DFT results

vdW-DF-C09 run on Ti₄Bi₃Sb (No. 146) finished: near-Fermi-level density of states (DOS, window half-width ≈ 0.4 eV) = 0.711 states/eV per atom
PBEsol run on Ir₅Ni (No. 6) finished: near-Fermi-level density of states (DOS, window half-width ≈ 0.4 eV) = 1.339 states/eV per atom